Calculated properties

r2SCAN+U predicts that BaCr2(P2O7)2 (P-1) (absolute temperature 300 K) has a frequency below which heat is carried in 100 nm grains (50%) of 107 cm-1 and a frequency below which heat is carried in 100 nm grains (90%) of 322 cm-1.

r2SCAN meta-GGA predicts that AuCrSe4 (P2/m) (absolute temperature 600 K) has a frequency below which heat is carried in 100 nm grains (50%) of 60 cm-1 and a frequency below which heat is carried in 100 nm grains (90%) of 104 cm-1.

r2SCAN meta-GGA gives SrCuCr2O8 (P-1) (absolute temperature 300 K) a frequency below which heat is carried in 100 nm grains (50%) of 71 cm-1 and a frequency below which heat is carried in 100 nm grains (90%) of 365 cm-1.

r2SCAN meta-GGA predicts that silicon disulfide (SiS2) (Pna21) (absolute temperature 600 K) has a frequency below which heat is carried in 100 nm grains (50%) of 71 cm-1 and a frequency below which heat is carried in 100 nm grains (90%) of 231 cm-1.

r2SCAN+U gives LaMnO4 (I41/amd) (absolute temperature 600 K) a frequency below which heat is carried in 100 nm grains (50%) of 67 cm-1 and a frequency below which heat is carried in 100 nm grains (90%) of 178 cm-1.

r2SCAN+U predicts that cubic perovskite RbUO3 (absolute temperature 300 K) has a frequency below which heat is carried in 100 nm grains (50%) of 120 cm-1 and a frequency below which heat is carried in 100 nm grains (90%) of 317 cm-1.

r2SCAN+rVV10 predicts that La2NI3 (C2/m) (absolute temperature 600 K) has a frequency below which heat is carried in 100 nm grains (50%) of 39 cm-1 and a frequency below which heat is carried in 100 nm grains (90%) of 142 cm-1.

r2SCAN meta-GGA gives AlSnO3 (P-31m) (at 600 K) a frequency below which heat is carried in 100 nm grains (50%) of 84 cm-1 and a frequency below which heat is carried in 100 nm grains (90%) of 330 cm-1.

r2SCAN+U predicts that CoMnAlO4 (P4122) (absolute temperature 300 K) has a frequency below which heat is carried in 100 nm grains (50%) of 104 cm-1 and a frequency below which heat is carried in 100 nm grains (90%) of 227 cm-1.

r2SCAN+rVV10 predicts that MnInGaS4 (R3m) (absolute temperature 600 K) has a frequency below which heat is carried in 100 nm grains (50%) of 62 cm-1 and a frequency below which heat is carried in 100 nm grains (90%) of 120 cm-1.

r2SCAN+U gives CaNiCoF6 (P42nm) (absolute temperature 300 K) a frequency below which heat is carried in 100 nm grains (50%) of 88 cm-1 and a frequency below which heat is carried in 100 nm grains (90%) of 244 cm-1.

r2SCAN meta-GGA gives Ba3ZnRu2O9 (P63/mmc) (at 300 K) a frequency below which heat is carried in 100 nm grains (50%) of 63 cm-1 and a frequency below which heat is carried in 100 nm grains (90%) of 267 cm-1.

r2SCAN+rVV10 predicts that BTe (R-3m) (at 600 K) has a frequency below which heat is carried in 100 nm grains (50%) of 103 cm-1 and a frequency below which heat is carried in 100 nm grains (90%) of 154 cm-1.

r2SCAN meta-GGA gives FeSeS (P21/c) (absolute temperature 300 K) a frequency below which heat is carried in 100 nm grains (50%) of 127 cm-1 and a frequency below which heat is carried in 100 nm grains (90%) of 243 cm-1.

r2SCAN meta-GGA gives arsenopyrite-type RuSbTe (absolute temperature 300 K) a frequency below which heat is carried in 100 nm grains (50%) of 85 cm-1 and a frequency below which heat is carried in 100 nm grains (90%) of 153 cm-1.

r2SCAN meta-GGA gives sodium niobate (NaNbO3) (R3c) (absolute temperature 300 K) a frequency below which heat is carried in 100 nm grains (50%) of 106 cm-1 and a frequency below which heat is carried in 100 nm grains (90%) of 347 cm-1.